| compound | space group | system | method | remark | result |
|---|---|---|---|---|---|
| MgLa2Ir4Si3 | C222 | Ni substituting for Ir (site 2 of 3), 1 in 12 | r2SCAN | - | near-Fermi-level density of states (DOS, window half-width ≈ 0.4 eV) 0.544 states/eV per atom |
| Sr2AuIn7 | Cmm2, No. 35 | Eu on the Sr site (Eu_{Sr}) (next to 16 In), substituted fraction x = 1/6 | PBEsol | - | lattice constant a 6.564 Å; unit-cell parameter b 6.570 Å; c-axis length 12.41 Å; ⟨dNN⟩ (dopant site, 16-fold coordination) 3.746 Å; change in cell volume per atom -0.554 % |
| Sr3BeN2O | P4/mmm, No. 123 | - | MACE-MPA-0 (machine-learned potential) | - | elastic stiffness c44 24.95 GPa; Poisson's ratio νH in the Hill approximation 0.285; polycrystalline longitudinal sound velocity 5.468 km/s; transverse acoustic velocity vT in polycrystalline form 2.997 km/s; ΘD (elastic) 384.6 K |
| In4P3Sb | Pmm2, No. 25 | Fe on the In site (Fe_{In}) (next to 2 P and 2 Sb), substituted fraction x = 1/16 | r2SCAN | - | net spin magnetic moment per cell 3 μ_B; maximum atom-resolved spin moment 2.977 μ_B |
| HfTe5 (hafnium pentatelluride) | Cmcm, No. 63 | Sn on the Hf site (Sn_{Hf}), substituted fraction x = 1/6 | HSE06 | - | calculated highest occupied to lowest unoccupied eigenvalue gap 0.000 eV |
| SnSiGe2 | Pm | - | HSE06 | - | calculated highest occupied to lowest unoccupied eigenvalue gap 0.074 eV |
| Y5ScCu4 | P4/mmm, No. 123 | neutral Sc-on-Cu antisite (Sc_{Cu}) (site 1 of 2), 40-atom simulation cell, with respect to the elemental phases | LDA | doubtful: it includes the strain energy of another functional's geometry | energy of formation 1.1 eV |
| PbSnS2 | C2/m, No. 12 | (010) facet, film 16.4 angstroms in thickness | HISS+SOC | doubtful: the cells may differ in a second way, such as a distortion that only some of them made, so their differences needn't come from the stated change | conduction band minimum below the vacuum level 3.8 eV |
| CuAsO4 | I4_1md, No. 109 | (110) facet, film 9.0 angstroms in thickness | LDA | doubtful: it includes the strain energy of another functional's geometry | surface energy per unit area 0.8 J/m^2 |
| Mg2NiAg | P4/mmm | - | mBEEF | doubtful: it includes the strain energy of another functional's geometry | E_form -0.2 eV atom⁻¹ |
| LiZn2AlO4 | I-42m, No. 121 | Pb on the Al site (Pb_{Al}), substituted fraction x = 1/5 | HSE06 | doubtful: it includes the strain energy of another functional's geometry | ΔE_sub 7.2 eV |
| Cd3Hg2S2Te3 | Cm, No. 8 | (010) facet, film 4.4 angstroms in thickness | MS1 | - | ionization energy 5.5 eV |